Calculated properties

SiHF2(NHiPr), 450 °C | B3LYP-D3(BJ) saddle energies with OrbMol vibrations in transition-state theory | common logarithm of the selectivity for the oxide surface: 2.41
H2Si(NMe2)2 precursor at a process temperature of 150 °C | B3LYP-D3(BJ) energies with OrbMol vibrations in transition-state theory | common logarithm of the selectivity for the oxide surface: 8.23